Simulation summary

- α-Al2O3 (space group R-3c), Y on Al's site next to interstitial O, charge +2, spin 1, about C1 symmetry, nucleus: O with 3 Al at 1.88 to 2.00 Å and 1 O at 2.16 Å, with the most spin: r²SCAN on HSE06 geometries (remark: in a test radical the isotropic part was over 25% off the all-electron value) isotropic ¹⁷O HFCC -43.0 MHz, axial component of the ¹⁷O hyperfine tensor, (A∥ − A_iso)/2 -49.8 MHz